{"compound": "Ga2NP", "space_group": "P1", "method": "HSE06 hybrid DFT", "lattice constant a [Å]": 3.519, "lattice constant b [Å]": 6.062, "lattice constant c [Å]": 6.119, "density [g/cm³]": 4.988, "mean distance to the nearest neighbour [Å]": 2.060, "mean distance from Ga to its nearest neighbour [Å]": 1.992}
{"compound": "YRu2Zn2C", "space_group": "P4/mmm", "method": "BLYP", "remark": "doubtful: it includes the strain energy of another functional's geometry", "formation energy [eV/atom]": -0.30}
{"compound": "MgHg2Te3(100) slab", "space_group": "Cmc21", "system": "film 20.6 angstroms in thickness", "method": "DFT-LDA", "remark": "doubtful: it includes the strain energy of another functional's geometry", "surface energy [J/m2]": 0.21}
{"compound": "MgY3O", "space_group": "R-3m", "system": "Cd dopant on a Mg site, 1 in every 7 substituted", "method": "PET-OMAD-S (machine-learned potential)", "substitution energy [eV]": -0.57}
{"compound": "HfGaAl", "space_group": "P4/nmm", "method": "PET-MAD-S 1.6 (machine-learned potential)", "bulk modulus [GPa]": 115}
{"compound": "TaCo(10-10) slab", "space_group": "P63/mmc", "system": "film 12.9 angstroms in thickness", "method": "r2SCAN meta-GGA", "work function [eV]": 4.46}
{"compound": "Pd5CuIn4", "space_group": "P4/mmm", "method": "HSE06 hybrid DFT", "density of states within about 0.2 eV of the Fermi level [states/eV per atom]": 0.286}
{"compound": "Sr2ZnO3", "space_group": "Immm", "method": "AM05", "calculated band gap [eV]": 1.10}
{"compound": "HfN", "space_group": "P63/mmc", "system": "neutral C interstitial, 36-atom cell", "method": "SCAN+rVV10", "density of states within about 0.4 eV of the Fermi level [states/eV per atom]": 0.233}
{"compound": "MgCd5S2Te4", "space_group": "P1", "system": "neutral Mg-on-Cd antisite (site 3 of 5), 24-atom cell, from the pure elements", "method": "PET-MAD-S 1.6 (machine-learned potential)", "formation energy [eV]": -1.19}
{"compound": "Pd4Au(001) slab", "space_group": "Immm", "system": "film 20.8 angstroms in thickness", "method": "HSE06 hybrid DFT", "density of states within about 0.2 eV of the Fermi level [states/eV per atom]": 1.030}
{"compound": "HfOsP", "space_group": "P31m", "system": "neutral Os vacancy, 27-atom cell", "method": "MS-B86bl", "density of states within about 0.4 eV of the Fermi level [states/eV per atom]": 0.406}
{"compound": "MoSSe", "space_group": "R3m", "system": "two-dimensional (2D) nanosheet, 2-layer stack", "method": "optB88-vdW", "hole mass (harmonic mean over directions) [m_e]": 0.800}
{"compound": "In2AlAs3", "space_group": "Cmc21", "method": "optB88-vdW", "calculated smallest direct gap [eV]": 0.271}
{"compound": "SrMgZn", "space_group": "P-6m2", "system": "Cu dopant on a Zn site, 1 in every 12 substituted", "method": "HISS", "density of states within about 0.4 eV of the Fermi level [states/eV per atom]": 0.614}
{"compound": "La2Pt3AgGe4", "space_group": "P-4m2", "system": "neutral Ge vacancy defect (site 2 of 3), vs. pure elements, 30 atoms/cell", "method": "MACE-MPA-0 (machine-learned potential)", "formation energy [eV]": 1.49}
{"compound": "AuAg2S2", "space_group": "I4/mmm", "system": "(101) surface, 10.8 Å film", "method": "r2SCAN+SOC", "work function [eV]": 5.58}
{"compound": "Hf4InC2As(11-20) slab", "space_group": "P-6m2", "system": "film 6.7 angstroms in thickness", "method": "HSE06 hybrid DFT", "density of states within about 0.2 eV of the Fermi level [states/eV per atom]": 0.446}
{"compound": "PdCuBr6", "space_group": "C2/m", "method": "rVV10", "lowest optical phonon at the zone centre (negative if imaginary) [cm⁻¹]": 31.68}
{"compound": "Np2Ni2In", "space_group": "P4/mbm", "system": "Ga dopant on an In site, 1 in every 6 substituted", "method": "DFT (PBEsol)", "remark": "not the ground state", "lattice constant a [Å]": 6.915, "lattice constant c [Å]": 3.788, "mean distance from the doped site to its 4 nearest neighbours [Å]": 2.681, "change in volume per atom [%]": -1.456}
{"compound": "Mg2CdZn2O5", "space_group": "C2", "system": "neutral Mg vacancy defect, simulation box of 30 atoms", "method": "r2SCAN meta-GGA", "net spin moment of the cell [μB]": 2, "largest spin moment on one atom [μB]": 0.367}
{"compound": "AgC4N3", "space_group": "Ima2", "system": "As dopant on a C site (site 3 of 3), 1 in every 32 substituted", "method": "rVV10", "remark": "doubtful: the cell isn't fully relaxed", "net spin moment of the cell [μB]": 1, "largest spin moment on one atom [μB]": 0.274}
{"compound": "RuIrO4", "space_group": "I41md", "method": "BLYP", "volume [Å³/atom]": 11.2}
{"compound": "1T-NbTe2", "system": "Bi dopant on a Nb site, 11.1% Bi-doped", "method": "r2SCAN+D3(BJ)", "mean distance from the doped site to its 6 nearest neighbours [Å]": 2.967}
{"compound": "Ti3In", "space_group": "Pmmn", "method": "optB86b-vdW", "remark": "doubtful: it includes the strain energy of another functional's geometry", "formation energy [eV/atom]": -0.15}
{"compound": "BaZnSe2(001) slab", "space_group": "Pnma", "system": "film 15.2 angstroms in thickness", "method": "HSE06 hybrid DFT", "surface energy [J/m2]": 0.50}
{"compound": "SrMgCdSbBi", "space_group": "Cm", "method": "HSE06 hybrid DFT", "calculated band gap [eV]": 0.84}
{"compound": "Sr2CaAg6", "system": "(10-10) film, about 7 Å thick ({11-20} on the underlying hexagonal axes)", "method": "HSE06 hybrid DFT", "remark": "doubtful: the k-mesh, or the interpolation on it, may be too coarse", "work function [eV]": 3.32}
{"compound": "WC-type MoN", "space_group": "P-6m2", "method": "r2SCAN+SOC", "density of states within about 0.4 eV of the Fermi level [states/eV per atom]": 0.550}
{"compound": "NiPdTi2", "space_group": "Pm", "method": "DFT (PBEsol)", "density [g/cm³]": 7.677, "mean distance to the nearest neighbour [Å]": 2.596, "mean distance from Ni to its 11 nearest neighbours [Å]": 2.681, "mean distance from Pd to its 11 nearest neighbours [Å]": 2.681}
{"compound": "In5N2PAs2", "space_group": "Cm", "system": "S dopant on an As site, 1 in every 6 substituted", "method": "AM05", "remark": "doubtful: it includes the strain energy of another functional's geometry", "substitution energy [eV]": -0.62}
{"compound": "CsSrBr3", "space_group": "R3c", "system": "(11-20) surface, 4.2 Å film", "method": "r2SCAN meta-GGA", "electron affinity [eV]": 1.81}